Computed values

## melt-quenched amorphous InGaZnO4 (quench rate 270 K/ps), Ga atom (bonded to 5 O; 3.78 Å from the defect) at an O vacancy holding one H (charge +1; as H on metal; the missing O was bonded to 2 In and 2 Ga; nearest metals Ga at 1.9 Å, In at 2.2 Å, Ga at 2.6 Å, In at 2.8 Å and In at 3.5 Å)
HSE06 on r2SCAN geometries results
remark: such values missed their lab check; a learned potential made the glass
NQCC C_Q for Ga-71: -20.6 MHz

## amorphous Ga-Zn oxide (Ga:Zn = 1:1), Ga atom (with a share of the trapped electrons; neighbours O at 1.83, 1.85 and 1.92 Å; nearest metal Zn at 2.51 Å; 1.6 Å from the defect) at an O vacancy holding one H (charge -1; as H on metal; the missing O was bonded to 2 Ga and 2 Zn; nearest metals Ga at 1.5 Å, Ga at 1.6 Å, Zn at 1.9 Å, Zn at 2.4 Å and Zn at 2.9 Å)
HSE06 on r2SCAN geometries results
remark: such values missed their lab check; a learned potential made the glass; metals trap two of the electrons, and in HSE06 such forms are almost never as stable as charge +1
NQCC C_Q for Ga-71: 19.5 MHz
quadrupolar asymmetry parameter η_Q: 0.49

## amorphous Ga2O3, Ga atom (bonded to 5 O at 1.85 to 2.02 Å), pristine, quenched model 1
r2SCAN with semicore states results
remark: such values missed their lab check; a learned potential made the glass
NQCC C_Q for Ga-71: -25.7 MHz

## In-Ga-Zn oxide (amorphous, 2:3:1 metal atomic ratio), Ga atom (bonded to 5 O; 3.53 Å from the defect) at an O vacancy holding one H (charge -1; as H on metal; the missing O was bonded to 1 In and 2 Ga; nearest metals Ga at 1.6 Å, Ga at 2.2 Å, In at 2.5 Å, Ga at 2.7 Å and Ga at 3.5 Å)
HSE06 on r2SCAN geometries results
remark: such values missed their lab check; a learned potential made the glass; it may ionize in a larger cell; metals trap two of the electrons, and in HSE06 such forms are almost never as stable as charge +1; the sign means little, as η is near 1
NQCC C_Q for Ga-71: 8.9 MHz